Calculated properties

AuAs₂F₁₂ (space group P1̄) / LDA / density of states within about 0.4 eV of the Fermi level 0.181 states/eV per atom
Au₄AgIn₃Bi₂ intermetallic (space group P3m1), Mn-on-Bi substitution (11-fold site), sublattice concentration 1/6 / PBEsol / density of states within about 0.4 eV of the Fermi level 0.408 states/eV per atom / spin polarisation near the Fermi level -7.29 % / net spin moment of the cell 4.241 μB / largest spin moment on one atom 3.793 μB
Pt₃Al intermetallic (space group Pm3̄m) / r²SCAN+SOC / density of states within about 0.4 eV of the Fermi level 0.563 states/eV per atom
SrPd₂ZnGa intermetallic (space group I4̄m2) / r²SCAN+SOC / density of states within about 0.4 eV of the Fermi level 0.417 states/eV per atom
BaMn₂Al₉ intermetallic (space group P6/mmm) / optB88-vdW / density of states within about 0.4 eV of the Fermi level 0.495 states/eV per atom / spin polarisation near the Fermi level -22.38 % / largest spin moment on one atom 1.384 μB
TaRu5Al4 (space group P4/mmm), Ir substituting for Ru (next to 4 Al, 6 Ru and 4 Ta), 1 in 20 / HSEsol / density of states within about 0.4 eV of the Fermi level 0.346 states/eV per atom
MgRh2Si (space group P4/mmm), In substituting for Mg, 1 in 8 / r²SCAN / density of states within about 0.4 eV of the Fermi level 0.292 states/eV per atom
Zr4CuGa (space group I422) / PBEsol / density of states within about 0.4 eV of the Fermi level 1.040 states/eV per atom
La₇In intermetallic (space group Fm3̄m), neutral In vacancy, supercell size: 32 atoms / LDA / density of states within about 0.4 eV of the Fermi level 1.270 states/eV per atom
PdAuIn₄ intermetallic (space group P4/mmm), neutral interstitial B, supercell size: 24 atoms / r²SCAN / density of states within about 0.4 eV of the Fermi level 0.309 states/eV per atom
iron ruthenium boride Fe₂RuB₃ (space group R32) / HISS / density of states within about 0.4 eV of the Fermi level 0.247 states/eV per atom / energy of mixing from RuB and FeB in the P-6m2 structure 54.13 meV/atom
hafnium nickel phosphide HfNiP (space group Pnma), neutral P vacancy, supercell size: 24 atoms / r²SCAN / density of states within about 0.4 eV of the Fermi level 0.479 states/eV per atom
Mo₂W₂Pd₇Pt intermetallic (space group Pmm2) / LDA / density of states within about 0.4 eV of the Fermi level 0.618 states/eV per atom
RhPt₂ intermetallic (space group I4/mmm) / HSE06 / density of states within about 0.4 eV of the Fermi level 1.151 states/eV per atom
Hf₃Cu₂Al₇ intermetallic (space group C2/m), Pd-on-Cu substitution, sublattice concentration 1/6 / BEEF-vdW / density of states within about 0.4 eV of the Fermi level 0.336 states/eV per atom
BaEu2Cu6Al3 (space group C2/m) / HISS / density of states within about 0.4 eV of the Fermi level 0.390 states/eV per atom / spin polarisation near the Fermi level -3.83 % / largest spin moment on one atom 6.997 μB / energy of mixing from BaCu2Al and EuCu2Al in the R-3m structure 5.195 meV/atom
CaMg₃Zn₈ intermetallic (space group Cm) / HISS / density of states within about 0.4 eV of the Fermi level 0.250 states/eV per atom
ordered Ti₂CGe₀.₅Sn₀.₅ (space group P6̄m2), Zn-on-Sn substitution, sublattice concentration 1/4 / PBEsol / density of states within about 0.4 eV of the Fermi level 0.402 states/eV per atom
zirconium indium nitride Zr₆In₂N (space group Fm3̄m), O-on-N substitution, sublattice concentration 1/4 / HSE12s / density of states within about 0.4 eV of the Fermi level 0.766 states/eV per atom
Ba2Mg3AlGe4 (space group P-4m2), As substituting for Ge (site 1 of 3), 12.5% As / PBEsol / density of states within about 0.4 eV of the Fermi level 0.208 states/eV per atom
PdAu₃In intermetallic (space group C2/c), Hg-on-In substitution, sublattice concentration 1/6 / HSE06 / density of states within about 0.4 eV of the Fermi level 0.236 states/eV per atom
Fe₃CoSn₄ intermetallic (space group Im3̄m) / PBEsol (remark: not the ground state) / density of states within about 0.4 eV of the Fermi level 0.903 states/eV per atom / spin polarisation near the Fermi level 10.16 % / largest spin moment on one atom 0.534 μB / magnetocrystalline anisotropy (positive for an easy axis) 0.000 meV/atom / magnetocrystalline anisotropy per volume (positive for an easy axis) 0.000 MJ/m³ / orbital moment of the most magnetic element 0.013 μB
Mn5Si3-type Zr5Si3 (space group P63/mcm), Pb substituting for Si, 16.7% Pb / PBEsol / density of states within about 0.4 eV of the Fermi level 0.554 states/eV per atom
NiCu₁₅ intermetallic (space group P6̄m2), neutral interstitial H, supercell size: 48 atoms / PBEsol / density of states within about 0.4 eV of the Fermi level 0.350 states/eV per atom
hafnium niobium aluminum carbide Hf₄Nb₂Al₃C₃ (space group C2/c), neutral Al self-interstitial, supercell size: 24 atoms / HSE06 / density of states within about 0.4 eV of the Fermi level 0.274 states/eV per atom
La₂Pd₃InGa₄ intermetallic (space group C222), Pb-on-Ga substitution (site 1 of 3), sublattice concentration 1/12 / HSE06 / density of states within about 0.4 eV of the Fermi level 0.439 states/eV per atom
Pt₂Al₃ intermetallic (space group P3̄m1) / r²SCAN+SOC / density of states within about 0.4 eV of the Fermi level 0.178 states/eV per atom
HfNb2Mo3N6 (space group P312), W substituting for Nb (site 2 of 2), 1 in 6 / PBEsol / density of states within about 0.4 eV of the Fermi level 0.389 states/eV per atom
delafossite PdCoO₂ (space group R3̄m), Bi-on-Co substitution, 14.3% Bi doping / HSE06 / density of states within about 0.4 eV of the Fermi level 0.132 states/eV per atom
niobium sulfide NbS (space group P6̄m2), Se-on-S substitution, 12.5% Se doping / PBEsol (remark: doubtful: the cells may differ in a second way, such as a distortion that only some of them made, so their differences needn't come from the stated change) / density of states within about 0.4 eV of the Fermi level 0.577 states/eV per atom
Ca₄AgPd₃Zn₂ intermetallic (space group C2) / PBEsol / density of states within about 0.4 eV of the Fermi level 0.443 states/eV per atom / energy of mixing from Ca2Pd2Zn and Ca2Ag2Zn in the Immm structure 0.177 meV/atom
scandium iridium cobalt boride ScIrCoB₂ (space group I4̄m2), neutral Ir on the Co site, supercell size: 25 atoms / LDA / density of states within about 0.4 eV of the Fermi level 0.477 states/eV per atom